First-principles data

When FeTa$_4$Ge in P4/mcc is calculated with DFT (r2SCAN), the E$_f$ is -0.2 eV/atom.

We ran r2SCAN+rVV10 on ordered Cs$_{1.5}$Na$_{0.5}$S in Ibam and found that its E$_f$ is -1.2 eV/atom.

Experimentally, CrF3 (R-3c) has a formation enthalpy of -1159 kJ/mol, or -3.003 eV/atom (298 K). When CrF$_3$ in R$\bar{3}$c is calculated with r2SCAN+U, the E$_f$ is -3.0 eV/atom.

We ran DFT (r2SCAN) on GaAg$_2$Sr in Pnma and found that its E$_f$ is -0.3 eV/atom.